DFT results

crystal	space group	theory	result
Al2GeO4	Ama2	r2SCAN	rms atomic displacement of aluminum per Cartesian direction at 298 K 0.079 Å; rms atomic displacement of germanium per Cartesian direction at 298 K 0.085 Å; rms atomic displacement of oxygen per Cartesian direction at 298 K 0.097 Å
Gd4B4O11F2	C2/c	r2SCAN	rms atomic displacement of gadolinium per Cartesian direction at 298 K 0.068 Å; rms atomic displacement of boron per Cartesian direction at 298 K 0.068 Å; rms atomic displacement of oxygen per Cartesian direction at 298 K 0.077 Å; rms atomic displacement of fluorine per Cartesian direction at 298 K 0.104 Å
tungsten sulfide selenide (WSeS)	#164	r2SCAN+rVV10	rms atomic displacement of tungsten per Cartesian direction at 298 K 0.063 Å; rms atomic displacement of selenium per Cartesian direction at 298 K 0.072 Å; rms atomic displacement of sulfur per Cartesian direction at 298 K 0.073 Å
Ca3Si2As4	#15	r2SCAN	rms atomic displacement of calcium per Cartesian direction at 298 K 0.103 Å; rms atomic displacement of silicon per Cartesian direction at 298 K 0.087 Å; rms atomic displacement of arsenic per Cartesian direction at 298 K 0.091 Å